isolated neutral N–Sn diatomic system, lowest state found, E(AB) − E(A) − E(B)
functional: scalar-relativistic r²SCAN
remark: not checked against measurements
pair potential V(r) at r = 1 Å: 57.79 eV
pair potential V(r) at r = 1.1 Å: 35.47 eV
pair potential V(r) at r = 1.2 Å: 20.67 eV
pair potential V(r) at r = 1.3 Å: 10.99 eV
pair potential V(r) at r = 1.4 Å: 4.845 eV
pair potential V(r) at r = 1.5 Å: 1.088 eV

isolated neutral Rb–Rb diatomic system, lowest state found, E(AB) − E(A) − E(B)
functional: scalar-relativistic ωB97M-V
remark: not checked against measurements
pair potential V(r) at r = 2.2 Å: 4.082 eV
pair potential V(r) at r = 2.4 Å: 2.136 eV
pair potential V(r) at r = 2.6 Å: 1.082 eV
pair potential V(r) at r = 2.8 Å: 0.478 eV
pair potential V(r) at r = 3 Å: 0.101 eV
pair potential V(r) at r = 3.25 Å: -0.209 eV

isolated neutral Ba–Hg diatomic system, lowest state found, E(AB) − E(A) − E(B)
functional: scalar-relativistic Hartree-Fock
remark: not checked against measurements
pair potential V(r) at r = 0.4 Å: 9326.8 eV
pair potential V(r) at r = 0.45 Å: 6548.3 eV
pair potential V(r) at r = 0.5 Å: 4757.3 eV
pair potential V(r) at r = 0.6 Å: 2662.7 eV
pair potential V(r) at r = 0.7 Å: 1546.9 eV
pair potential V(r) at r = 0.8 Å: 949.1 eV

isolated neutral Ar–Re diatomic system, lowest state found, E(AB) − E(A) − E(B)
functional: scalar-relativistic LDA
remark: not checked against measurements
pair potential V(r) at r = 0.3 Å: 7795.3 eV
pair potential V(r) at r = 0.35 Å: 5211.4 eV
pair potential V(r) at r = 0.4 Å: 3595.4 eV
pair potential V(r) at r = 0.45 Å: 2526.7 eV
pair potential V(r) at r = 0.5 Å: 1814.0 eV
pair potential V(r) at r = 0.6 Å: 1002.1 eV

isolated neutral Mg–Rb diatomic system, lowest state found, E(AB) − E(A) − E(B)
functional: scalar-relativistic CCSD(T)
remark: not checked against measurements
pair potential V(r) at r = 3.5 Å: 0.088 eV

an isolated pair of neutral La and Tl atoms, lowest electronic state found, relative to the separate atoms
functional: scalar-relativistic ωB97M-V
remark: not checked against measurements
pair potential V(r) at r = 0.4 Å: 9500.2 eV
pair potential V(r) at r = 0.45 Å: 6674.8 eV
pair potential V(r) at r = 0.5 Å: 4844.2 eV
pair potential V(r) at r = 0.6 Å: 2674.6 eV
pair potential V(r) at r = 0.7 Å: 1548.6 eV
pair potential V(r) at r = 0.8 Å: 944.1 eV

isolated neutral B–Rh diatomic system, lowest state found, E(AB) − E(A) − E(B)
functional: scalar-relativistic LDA
remark: not checked against measurements
pair potential V(r) at r = 0.9 Å: 46.57 eV
pair potential V(r) at r = 1 Å: 23.30 eV
pair potential V(r) at r = 1.1 Å: 9.861 eV
pair potential V(r) at r = 1.2 Å: 2.024 eV
pair potential V(r) at r = 1.3 Å: -2.548 eV
pair potential V(r) at r = 1.4 Å: -5.150 eV

isolated neutral Xe–Xe diatomic system, lowest state found, E(AB) − E(A) − E(B)
functional: scalar-relativistic MP2
remark: the same calculation in r2SCAN missed its lab check on noble gases' repulsion below 80 eV
pair potential V(r) at r = 2.4 Å: 5.809 eV
pair potential V(r) at r = 2.6 Å: 3.267 eV
pair potential V(r) at r = 2.8 Å: 1.791 eV
pair potential V(r) at r = 3 Å: 0.949 eV
pair potential V(r) at r = 3.25 Å: 0.401 eV
pair potential V(r) at r = 3.5 Å: 0.147 eV